First-principles data

## Fe5Ni [P4/mmm], -1.5% uniaxial strain along [001]
HISS results
remark: not the ground state
volume: 12.3 Å³ per atom

## half-Heusler IrSbTi
PBEsol results
volume: 19.0 Å³ per atom

## CdS₄Sr₃ [Pm3̄m]
SevenNet-l3i5+D3(BJ) (machine-learned potential) results
remark: without LO-TO splitting
top optical phonon: 238 cm⁻¹

## AlBrS [C2/m]
r²SCAN+D3(BJ) results
remark: without LO-TO splitting
top optical phonon: 509 cm⁻¹